| Formula | System | Functional | Remark | Bulk-normalized out-of-plane polarization at the film's midplane [%] |
|---|---|---|---|---|
| short-circuited Rh(111)/Hf0.5Zr0.5O2(111)/Rh(111) capacitor with the film in the ferroelectric Pca2_1 phase | 6 cation planes thick, ordered alloy, fcc Rh strained to fit the film, abrupt single-domain model, polarization counted from cubic fluorite, with 1/2 O removed for each outermost cation at its top interface, polarized away from the top interface | r2SCAN+rVV10 | not checked against measurements | 111 |
| orthorhombic (Pca2_1) Hf0.5Zr0.5O2(001) ferroelectric capacitor with N-terminated TiN(111) electrodes at zero bias | d = 10 cation planes, ordered cation sublattice, B1-phase TiN strained to be commensurate with the film, one domain, abrupt junctions, P referred to the cubic fluorite parent phase | r2SCAN+rVV10 | not checked against measurements; an electrode reconstructed | 122 |
| shorted metal/Al0.67Sc0.33N/metal structure ((0001)-oriented wurtzite film, Ru(0001) electrodes) | 8 cation planes thick, ordered alloy with zigzag chains of the rarer cation, hcp Ru strained to fit the film, abrupt single-domain model, with 1 N added for each outermost cation at its top interface, polarized away from the top interface | r2SCAN+rVV10 | not checked against measurements | 95 |
| wurtzite Al0.67Sc0.33N(0001) capacitor with short-circuited Pt(111) electrodes | 8 cation planes, ordered alloy with zigzag chains of the minority cation, fcc Pt strained to the film, abrupt single-domain model, first metal plane of the top electrode replaced by Al, polarization pointing toward the top interface | r2SCAN+rVV10 | not checked against measurements; an electrode reconstructed | 98 |